We ran r2SCAN on amorphous Si0.6Hf0.4O1.45N0.36 on GaN (remark: a learned potential made the glass) and found that its insulator density is 4.781 g/cm³ and its insulator's optical permittivity is 3.080.